First-principles data

At the RPBE//r2SCAN+rVV10 level, the reaction C2H2(g) → C2H2* (addition to dangling bonds; one C atom bonds to each site) at two neighbouring atoms of a step's edge (bare Si and bare Si) on otherwise H-covered 4H-SiC(000-1) with bilayer steps (2.62 nm² cell) (remark: not checked against measurements; a structure isn't fully relaxed; its electronic state is in doubt) shows an adsorption energy before reaction (negative if bound) of 0.03 eV and a reaction energy (from the separated reactants to the product) of -3.32 eV.
According to r2SCAN, the 12 O atoms (those within 4 Å of the defect) at an O vacancy holding one H (charge +1; as H on metal; the missing O was bonded to 1 In, 1 Ga and 2 Zn; nearest metals Ga at 1.9 Å, Zn at 2.4 Å, Zn at 2.5 Å, In at 2.8 Å and Ga at 3.3 Å) in InGaZnO₄ (amorphous, quench rate = 270 K/ps) (remark: not checked against measurements; a learned potential made the glass; without the cell's charged background, about 0.2 eV higher per unit of positive charge) has a mean initial-state O 1s binding-energy shift (relative to the same atoms without the defect) of 0.15 eV.
At the r2SCAN level, an O atom (bonded to 3 In and 1 Zn; 3.40 Å from the defect) at an O vacancy (charge +2; the missing O was bonded to 1 In, 1 Ga and 2 Zn; nearest metals Zn at 1.9 Å, In at 2.4 Å, Zn at 2.8 Å, Ga at 2.8 Å and Ga at 3.6 Å) in amorphous 2:1:1 indium-gallium-zinc oxide (remark: such values missed their lab check; a learned potential made the glass; includes a lasting rearrangement of the glass) shows a quadrupole coupling C_Q of ¹⁷O of 2.20 MHz and a field-gradient asymmetry η of 0.88.
According to PBEsol on r2SCAN geometries, a single Sc atom inserted into an amorphous SiCN:H network with 39 at.% H (q = +3, EF = Eg/2 above the VBM, average of the lowest-energy sites of all cells) (remark: not checked against measurements; the glass is a bond-switching model; the glass settled further in some cells) has a solution energy (against bulk Sc) of 2.74 eV and a solution energy (against a free Sc atom) of -1.79 eV.